DFT-PBEsol predicts that hexagonal GeO2 (P6222, hexagonal) (on the lattice of TiO2) (remark: doubtful) has a hole mass (harmonic mean over directions) of 4.404 m_e.
PET-MAD-S 1.6 (machine-learned potential) gives orthorhombic AlIn3Pt2 (Cmmm, orthorhombic) (-1.5% biaxial strain in the (001) plane) an energy relative to the unstrained cell of 3.383 meV/atom and a mean in-plane stress, positive in tension of -1.840 GPa.
r2SCAN0 gives tetragonal TaYO4 (P-4m2, tetragonal) (at 6 GPa) a calculated band gap of 4.92 eV. In the lab, TaYO4 (phase not stated) at ambient pressure shows an optical gap of 5.0 eV (luminescence excitation spectrum).
DFT-PBEsol gives cubic MnTi3 (Pm-3m, cubic) an energy of formation of 0.10 eV/atom.